InGaZnO4 with an amorphous structure, Zn atom (neighbours O at 1.93, 2.02, 2.02 and 2.03 Å; nearest metal In at 2.94 Å; 2.39 Å from the defect) at an O vacancy (charge +2; the missing O was bonded to 2 Ga and 1 Zn; nearest metals Ga at 2.3 Å, Zn at 2.4 Å, Ga at 2.4 Å, Ga at 3.1 Å and In at 3.5 Å) / r2SCAN (remark: not checked against measurements; a learned potential made the glass; without the cell's charged background, about 0.2 eV higher per unit of positive charge; with the core hole its sign may differ) / initial-state Zn 1s binding-energy shift (relative to its element's mean in the defect-free film): 0.38 eV / initial-state Zn 1s binding-energy shift (relative to the same atom without the defect): 0.80 eV
reaction Mo((CH3)3CN)2(N(CH3)2)2(NH3)* → Mo((CH3)3CN)2(N(CH3)2)(NH3)* + N(CH3)2* on Mo/N-terminated β-Mo2N(001) / harmonic transition-state theory on r2SCAN+rVV10//rev-vdW-DF2 (remark: the same calculation in rev-vdW-DF2 missed its lab check on barriers; the program warned about an electronic state) / log10 of the forward rate constant in s⁻¹ (200 °C): 4.9 / log10 of the forward rate constant in s⁻¹ (300 °C): 6.4 / log10 of the forward rate constant in s⁻¹ (400 °C): 7.5 / log10 of the backward rate constant in s⁻¹ (300 °C, per site at unit coverages): 1.4